Lu3TlC in Pm-3m, r2SCAN structure | HSE06 + Boltzmann transport with a constant relaxation time (remark: the same calculation in r2SCAN missed its lab check on Hall coefficients for a constant mean free path; its Fermi surface is small, so slight doping could change this greatly) | ordinary weak-field Hall coefficient at 295 K (negative if electron-like) -109 ×10⁻¹⁰ m³/C
a-Si3N4 with 4.3 NH2/nm² and 4.3 NH/nm², Ru atom (in C9H10O2Ru; bonded to 8 C) of reacted RuCpEt(CO)2 (inserted into a surface Si-N bond), coverage 0.86 per nm² | r²SCAN+rVV10 (remark: one small patch, and a learned potential made the glass; the surface is metastable, as it has a lower form; other products may be lower) | shortest bond length Ru-C 1.81 Å | longest bond length Ru-C 2.33 Å | height above the adsorbate-free surface's top heavy atom 1.9 Å
As in place of one Ni atom 0.3 Å below the Ni/Si-terminated NiSi(111) surface, axes b < a < c, As relaxes off the site | rev-vdW-DF2 | height of As above the clean surface's top atoms 1.07 Å | displacement of As from the lattice site 1.84 Å | distance from As to the nearest Si 2.43 Å | Bader charge of As -0.50 e | largest displacement of a host atom 0.83 Å
unimolecular decomposition TiF3⁻ → F⁻ + TiF2 in vacuum | ωB97M-V//ωB97X-D3(BJ) (remark: not checked against measurements) | dissociation energy at 0 K 4.02 eV
fifth transition state in the aqueous cleavage of the Si-O bond of Si(OSiH3)2(OH)-OH (a cluster model of SiO2) by HF with H3O⁺, 3 further explicit waters, etchant at 1 mol/L, its parts already together, associative path; at this point: Si-O breaks | B3LYP-D4/C-PCM | Si-O distance (bond to the leaving group) 2.333 Å | magnitude of the imaginary frequency 154 cm-1
hydroxylated α-Al2O3(0001) slab carrying 15.3 bridging OH groups per square nanometer of surface, Cl atom (bonded to Mo; accepting an H bond from O) of intact adsorbed MoOCl4, coverage 0.73 per nm² | r²SCAN ΔSCF on r²SCAN+rVV10 geometries (remark: not checked against measurements; a bond of the surface opens) | initial-state part of the Cl 2p3/2 shift (relative to Cl bonded to Mo in gaseous MoOCl4) -2.73 eV
[Au(NH3)2(OH)(H2O)]²⁺(aq), square planar, singlet | B3LYP-D4/C-PCM with 12 explicit outer waters | mean bond length from Au to ammonia 2.052 Å | mean bond length from Au to hydroxide 1.976 Å | mean bond length from Au to water 2.040 Å | number of hydrogen bonds donated to the outer waters 9 | number of hydrogen bonds accepted from the outer waters 3
wurtzite AlN, (O_N–V_Al) defect complex, charge -2, atom: O with 3 Al at 1.81 to 1.82 Å, part of the defect | PBEsol ΔSCF on r²SCAN geometries (remark: such values missed their lab check) | core-level O 1s binding-energy shift (relative to O on N's site at charge +1) -2.43 eV